We ran r2SCAN+rVV10 on a freestanding ZrO2 membrane with (111) faces and 3 cation layers, derived from the polar oIII polymorph (Pca2_1) (polar axis ∥ c, bare, relaxed in-plane cell, as-cut areas, +/− faces defined by as-cut P) (remark: not checked against measurements; the film left that phase as it relaxed, and what it became depends on the search) and found that its average M–O_3c bond length on the negative polar face is 2.15 Å, its mean Bader charge qB of oxygen with 3 cation neighbours at the negatively polarised face is -1.33 e, its average M–O_4c bond length on the negative polar face is 2.20 Å and its mean Bader charge qB of oxygen with 4 cation neighbours at the negatively polarised face is -1.35 e.
When a T-phase (P42/nmc) Hf0.5Zr0.5O2 (112) film with 8 layers of metal ions and vacuum on both sides (3.6 × 3.6 × 5.2 Å cell setting, Hf/Zr ordered in alternate layers, 3 excess O bound as peroxide per 37 Å² of each surface) is calculated with r2SCAN+rVV10 (remark: not checked against measurements; it may have no barrier to the lower form; only metastable), the mean cation–O bond length for 3-coordinate O on the lower-vacuum-level side is 2.07 Å, the average net charge from Bader partitioning for oxygen bonded to 3 cations at the surface with the lower vacuum energy level is -1.29 e, the mean bond length of peroxide O bound to 1 cation (at the face with the lower vacuum level) is 2.01 Å, the mean Bader charge of peroxide O bound to 1 cation (at the face with the lower vacuum level) is -0.55 e, the mean bond length of peroxide O bound to 2 cations (at the face with the lower vacuum level) is 2.20 Å and the mean Bader charge of peroxide O bound to 2 cations (at the face with the lower vacuum level) is -0.66 e.
When a free-standing (111) film of 5 cation layers cut from cubic P-43m HfO2 (at +1.5% biaxial strain, bare, held to its symmetry) is calculated with r2SCAN+rVV10 (remark: not checked against measurements; keeps its phase only while its symmetry is held), the average bond length d_avg of O coordinated to 3 metal atoms at the surface with positive polarization charge is 2.23 Å, the mean Bader partial charge on oxygen atoms bridging 3 cations at the face toward which the polarization points is -1.35 e, the average bond length d_avg of O coordinated to 4 metal atoms at the surface with positive polarization charge is 2.20 Å and the mean Bader partial charge on oxygen atoms bridging 4 cations at the face toward which the polarization points is -1.33 e.
When a freestanding 8-cation-layer (100) slab cleaved from bulk C2/m β-Ga2O3 (indices based on a 12.2 × 3.0 × 5.8 Å unit cell, bare surfaces) is calculated with r2SCAN+rVV10 (remark: not checked against measurements), the mean bond distance from surface O to its 3 nearest-neighbor cations is 1.95 Å and the average q_Bader of surface O bound to 3 cations is -1.27 e.